Simulation summary

Q: What does r²SCAN give for a (110) slab of fcc cobalt (5.0 Å slab)?
A: The work function is 4.5 eV.
Measurements on Co (fcc, Fm-3m) find a work function of 5 eV.

Q: What does r²SCAN give for a sheet of WMoTe4 (Pmn21) (4 layers)?
A: The work function is 4.5 eV.

Q: What does r²SCAN give for a (10-10) slab of Mg2Pb (magnesium plumbide) (P-3m1, no. 164) (5.9 Å slab)?
A: The work function is 3.5 eV.

Task: estimate the PBEsol result for the (010) surface of TiSi (Cmmm) (10.3 Å film).
Answer: work function 3.7 eV

Q: What does PBEsol give for the (11-20) surface of HfZrC2 (R-3m) (9.8 Å film)?
A: The work function is 3.4 eV.

Task: estimate the PBEsol result for a (001) slab of WCr2Si6 (C222, no. 21) (6.4 Å slab) (remark: doubtful).
Answer: work function 4.4 eV

Task: estimate the LDA result for a (110) slab of MnCrGe2 (Fm-3m, no. 225) (6.2 Å slab).
Answer: work function 4.8 eV

Task: estimate the PBEsol result for a (010) slab of ordered W0.5Mo0.5 (Cmme, no. 67) (6.7 Å slab).
Answer: work function 4.9 eV

Task: estimate the LDA result for a (001) slab of C54 titanium disilicide (Fddd, no. 70) (8.5 Å slab).
Answer: work function 4.0 eV
As measured, TiSi2 (Fddd) has a work function of 3.95 eV.

Q: What does r²SCAN give for a (010) slab of ordered Sb2Te2.5Se0.5 (Cm, no. 8) (6.3 Å slab)?
A: The work function is 4.4 eV.

Task: estimate the PBEsol result for the (10-10) surface of nickeline (NiAs) (P63/mmc) (12.7 Å film).
Answer: work function 4.8 eV

Q: What does PBEsol give for the (0001) surface of α-Ti (P63/mmc) (16.2 Å film)?
A: The work function is 4.5 eV.
Experimentally, it has a work function of 4.45 eV (hcp, (0001) face).

Task: estimate the PBEsol result for a (100) slab of Co2ZrSi2 (I4/mmm, no. 139) (7.4 Å slab).
Answer: work function 4.6 eV

Q: What does PBEsol give for a (10-10) slab of WTiN2 (P-3m1, no. 164) (7.4 Å slab)?
A: The work function is 4.4 eV.

Q: What does PBEsol give for a (10-10) film of Sc2Pb (approx. thickness 9 Å, Y instead of the outermost Sc)?
A: The work function is 2.9 eV.

Q: What does PBEsol give for a (100) slab of Sc2InN3 (C2/m, no. 12) (14.4 Å slab)?
A: The work function is 4.1 eV.

Q: What does PBE give for a (10-10) film of Zn (zinc) (approx. thickness 12 Å, Ag instead of the outermost Zn)?
A: The work function is 4.7 eV.

Q: What does r²SCAN give for a (001) slab of Ag2Al3 (C2/m, no. 12) (5.0 Å slab)?
A: The work function is 4.4 eV.

Q: What does PBE give for a (11-20) slab of YTaC2 (R-3m, no. 166) (6.5 Å slab)?
A: The work function is 3.0 eV.

Q: What does LDA give for a (010) slab of PtNiSi2 (Pmc21, no. 26) (11.7 Å slab)?
A: The work function is 4.8 eV.

Q: What does PBE give for a (111) slab of L12 Pt3Ni (4.5 Å slab) (remark: not the ground state)?
A: The work function is 5.5 eV.

Task: estimate the PBEsol result for a (001) slab of CaBi2 (Cmcm, no. 63) (9.1 Å slab).
Answer: work function 3.6 eV

Task: estimate the PBEsol result for a (001) film of Cu (copper) (approx. thickness 11 Å, Ni instead of the outermost Cu).
Answer: work function 5.1 eV

Task: estimate the PBE result for a (10-10) slab of alpha-tantalum hemicarbide (P-3m1, no. 164) (13.5 Å slab).
Answer: work function 3.7 eV